ZnFeTa4 in No. 124 by DFT-r2SCAN → electrons per atom (filled shells, Ta 5d) 4.1, band centre from the Fermi level (filled shells, Ta 5d) -1.96 eV, electrons per atom (filled shells, Fe 3d) 6.7, band centre from the Fermi level (filled shells, Fe 3d) -2.52 eV, electrons per atom (filled shells, Zn 3d) 9.9, band centre from the Fermi level (filled shells, Zn 3d) -7.39 eV
Cd3SrCl8 in No. 166 by r2SCAN+rVV10 → electrons per atom (filled shells, Cd 4d) 10, band centre from the valence band top (filled shells, Cd 4d) -6.41 eV, electrons per atom (filled shells, Cl 3p) 5.7, band centre from the valence band top (filled shells, Cl 3p) -1.30 eV
AuLa4GeN in No. 63 by DFT-r2SCAN → electrons per atom (filled shells, Ge 4s) 1.4, band centre from the Fermi level (filled shells, Ge 4s) -7.84 eV, electrons per atom (filled shells, Ge 4p) 3.1, band centre from the Fermi level (filled shells, Ge 4p) -1.60 eV, electrons per atom (filled shells, N 2p) 3.9, band centre from the Fermi level (filled shells, N 2p) -3.05 eV
Sc6Si2AsSe3 in C2/m by DFT-r2SCAN → electrons per atom (filled shells, Sc 3d) 1.8, band centre from the Fermi level (filled shells, Sc 3d) -2.79 eV, electrons per atom (filled shells, Si 3p) 3.4, band centre from the Fermi level (filled shells, Si 3p) -1.96 eV, electrons per atom (filled shells, As 4s) 1.6, band centre from the Fermi level (filled shells, As 4s) -11.39 eV
Ir4La2GeAs3 in No. 115 by DFT-r2SCAN → electrons per atom (filled shells, La 5d) 2.3, band centre from the Fermi level (filled shells, La 5d) -2.96 eV, electrons per atom (filled shells, La 4f) 0.2, band centre from the Fermi level (filled shells, La 4f) -2.04 eV, electrons per atom (filled shells, Ir 5d) 7.9, band centre from the Fermi level (filled shells, Ir 5d) -3.22 eV
MnRu3Ga2 in Cmmm by DFT-r2SCAN → electrons per atom (filled shells, Ga 4p) 2.1, band centre from the Fermi level (filled shells, Ga 4p) -3.79 eV
AuGdKSe3 in No. 63 by r2SCAN+rVV10 → electrons per atom (filled shells, K 3p) 6.0, band centre from the Fermi level (filled shells, K 3p) -13.36 eV, electrons per atom (filled shells, Gd 5d) 2.0, electrons per atom (filled shells, Gd 4f) 7.1, band centre from the Fermi level (filled shells, Gd 4f) -4.46 eV, electrons per atom (filled shells, Au 5d) 9.5
Ti5As2S in No. 55 by DFT-r2SCAN → electrons per atom (filled shells, S 3p) 4.5, band centre from the Fermi level (filled shells, S 3p) -6.31 eV